With RPBE//r²SCAN+rVV10, we obtain for the reaction Ga* + PMe3(g) → Ga(PMe3)* at the added Ga atom (originally bonded to 6 F) on GaF3(01-12) with one added GaF3 unit (2.01 nm² cell) (remark: not checked against measurements; a state may be metastable) a reaction energy ΔE for taking up the ligand of -1.57 eV.
Calculations on Si at the coincidence-site interface joining Ir(111) to TiN(001) (one solute atom per 1.02 nm², matched at 16:11 surface cells, rotated by 4.3°, TiN strained by 3.6% and 0.3%) with RPBE (remark: the same calculation in r2SCAN missed its lab check; an idealized interface, with no sites tried inside the TiN) yield a Rice-Wang strengthening energy per solute atom (positive = strengthening, negative = embrittling), solute remaining on the TiN surface of 1.71 eV.
Calculations on Re<sub>Al</sub> in ordered In<sub>0.25</sub>Al<sub>0.75</sub>P (P-43m, #215) (an ordered alloy, in the growth that favours it most, with chemical potentials relative to the elements of -0.13 eV for Re and -0.83 eV for Al) with r²SCAN with HSE06 band edges (remark: not checked against measurements) yield a formation energy at the VBM for charge state +3 of 1.63 eV, a formation energy at the VBM for charge state +2 of 1.24 eV, a formation energy at the VBM for charge state +1 of 1.67 eV, a formation energy at the VBM for charge state 0 of 2.68 eV, a formation energy at the VBM for charge state -1 of 4.77 eV and a formation energy at the VBM for charge state -2 of 7.53 eV.
With rev-vdW-DF2, we obtain for the ZrBr<sub>2</sub>* → ZrBr* + Br* step on Al-terminated D0₂₃-ZrAl<sub>3</sub>(110) (remark: this method missed its lab check; the saddle has no imaginary mode on a rigid slab) an E<sub>TS</sub> − E<sub>IS</sub>, with the adsorbed reactant as initial state of 0.60 eV.